Calculated properties

A sheet of InSbTe3 (space group R3m) (1 layer) was studied in PBE+D3(BJ), where its ΔHf equals -0.10 eV per atom.
Within r2SCAN+D3(BJ), double perovskite InAgCs2F6 (space group Fm-3m) (remark: doubtful: it includes the strain energy of another functional's geometry) is found to have a ΔHf of -2.67 eV per atom.
Within r2SCAN meta-GGA, Mg4Ni3 (space group C2/m) is found to have a ΔHf of -0.01 eV per atom.
Within PBEsol+D3, InSbSTe2 (space group R3m) (remark: doubtful: it includes the strain energy of another functional's geometry) is found to have a ΔHf of -0.22 eV per atom.
ZrHf3O8 (space group P1) was studied in TPSS (remark: doubtful: it includes the strain energy of another functional's geometry), where its ΔHf equals -3.58 eV per atom.
Within GGA-PBE, BiK2SbO6 (space group R3) is found to have a ΔHf of -1.33 eV per atom.
NbYLa2O7 (space group Ama2) was studied in r2SCAN meta-GGA, where its ΔHf equals -3.67 eV per atom.
PbSiGeC (space group I2_12_12_1) was studied in PET-OMat-S (machine-learned potential), where its ΔHf equals 0.60 eV per atom.
Mo4S3Te5 (space group Pm) was studied in DFT-LDA (remark: doubtful: it includes the strain energy of another functional's geometry), where its ΔHf equals -0.55 eV per atom.
Within GGA-PBEsol, Co2Mn (space group P-3m1) is found to have a ΔHf of 0.08 eV per atom.
CdZn3Mg2O6 (space group Cm) was studied in DFT-LDA, where its ΔHf equals -2.05 eV per atom.
Within GGA-PBE, IrTiO4 (space group Cmmm) is found to have a ΔHf of -1.86 eV per atom.
Al4Co3 (space group Cm) was studied in PET-OMat-S (machine-learned potential), where its ΔHf equals -0.34 eV per atom.
Within GGA-PBE, NiCoHfSi2 (space group I-4m2) (remark: doubtful: it includes the strain energy of another functional's geometry) is found to have a ΔHf of -0.70 eV per atom.
W3Zr2HfN6 (space group P3) was studied in DFT-LDA (remark: doubtful: it includes the strain energy of another functional's geometry), where its ΔHf equals -1.43 eV per atom.
rocksalt SrO was studied in SevenNet-0 (machine-learned potential), where its ΔHf equals -2.76 eV per atom. Experiment gives it a formation enthalpy of -592 kJ/mol (NaCl type, 298 K).
Within PET-OMat-S (machine-learned potential), MoTa6 (space group C2/m) is found to have a ΔHf of -0.06 eV per atom.
Within SCAN, IrSbS (space group Pmn2_1) (remark: doubtful: it includes the strain energy of another functional's geometry) is found to have a ΔHf of -0.54 eV per atom.
Within SevenNet-l3i5 (machine-learned potential), Sn5SiC6 (space group P31m) is found to have a ΔHf of 0.62 eV per atom.
SnPdAg2 (space group P2_1/m) was studied in SevenNet-l3i5 (machine-learned potential), where its ΔHf equals -0.22 eV per atom.
SiGeCOS (space group Cc) was studied in MACE-MPA-0 (machine-learned potential), where its ΔHf equals -0.55 eV per atom.
Within r2SCAN+D4, Sb3GaSe4Te2 (space group Cm) is found to have a ΔHf of -0.26 eV per atom.
NaCl-type SrTe was studied in RPBE (remark: doubtful: it includes the strain energy of another functional's geometry), where its ΔHf equals -1.74 eV per atom.
AlIn2Sb3 (space group Pm) was studied in MACE-MPA-0 (machine-learned potential), where its ΔHf equals -0.13 eV per atom.
Within r2SCAN meta-GGA, RuNbBa2O6 (space group Fm-3m) is found to have a ΔHf of -2.69 eV per atom.
AgMg (space group Pm-3m) was studied in MACE-MPA-0 (machine-learned potential), where its ΔHf equals -0.25 eV per atom. In the lab, AgMg (Pm-3m) shows a formation enthalpy of -37.6 kJ/mol (B2).
Ga2AlN3 (space group Imm2) was studied in SevenNet-l3i5 (machine-learned potential), where its ΔHf equals -0.82 eV per atom.
Within PET-MAD-S 1.6 (machine-learned potential), ZnHgCu2 (space group Pmmm) is found to have a ΔHf of 0.04 eV per atom.
Pb3SnGe4 (space group Amm2) was studied in GGA-PBE, where its ΔHf equals 0.20 eV per atom.
AlIrMnTa (space group F-43m) was studied in GGA-PBE (remark: doubtful: it includes the strain energy of another functional's geometry), where its ΔHf equals -0.56 eV per atom.
Within AM05, Tl2Ti2AsPSe10 (space group Cm) is found to have a ΔHf of -0.54 eV per atom.
Within r2SCAN meta-GGA, NiIrTi2Si2 (space group Pmn2_1) is found to have a ΔHf of -0.96 eV per atom.